Simulation summary

formula  symmetry  system  theory  remark  result
NbTa4  I4/m  neutral tantalum antisite on the niobium site, 25 atoms/cell  r2SCAN meta-GGA  -  density of states within about 0.4 eV of the Fermi energy 1.282 states/eV per atom
In6GaBi  P4/mmm  Si substituting for In (next to 4 Ga and 8 In), 1 in 24  DFT (PBEsol)  doubtful  density of states within about 0.4 eV of the Fermi energy 0.415 states/eV per atom
fcc Co  -  hafnium at a substitutional site, 12.5% Hf-doped  v2-sregTM  -  density of states within about 0.4 eV of the Fermi energy 0.775 states/eV per atom; near-EF spin polarization -66.57 %; total spin moment per cell 10.26 Bohr magnetons; largest single-site spin moment (m_max) 1.953 Bohr magnetons
AlS  Pnnm  -  HSE06 hybrid DFT  -  computed band gap 2.68 eV
Co7Ni  Immm  -  DFT (PBEsol)  -  computed band gap 0.00 eV
RuTaSi  Pnma  (0 1 0)-oriented surface, 3.8 Å thick layer  r2SCAN meta-GGA  -  vacuum work function 4.68 eV
LaScNiP2  P63mc  (10-10) surface, 13.8 Å film  r2SCAN+rVV10  -  vacuum work function 3.24 eV
Fe3In  P63/mmc  neutral Fe-on-In antisite, 24-atom cell, In-rich  PET-OMat-S (machine-learned potential)  -  formation energy E_f 0.83 eV